Compound & Symmetry & System & Theory & Cleavage energy E$_{cl}$ [J m⁻²] \\
\hline
ZrSeTe & P3m1 & 2D form, 5 layers & r2SCAN+D3(BJ) & 0.37 \\
WSSe & P$\bar{3}$m1 & 2D form, 2 layers & PBE+D3(BJ) & 0.62 \\
4H-CdI2 & P63mc & sheet, 1 layer & r2SCAN+D3(BJ) & 0.19 \\
LiOH & P4/nmm & 2D form, 2 layers & r2SCAN+D3(BJ) & 0.45 \\
Fe$_{2}$SeTe & P4/nmm & 2D form, 2 layers & PBE+D3(BJ) & 0.57 \\
ZrTiSn$_{2}$S$_{8}$ & P2 & 2D form, 1 layer & LDA & 0.25 \\
GeTiO$_{3}$ & R$\bar{3}$ & 2D form, 1 layer & rev-vdW-DF2 & 0.19 \\
In3Se2S & Cm & sheet, 1 layer & PET-OMAD-S+D3(BJ) (machine-learned potential) & 0.49 \\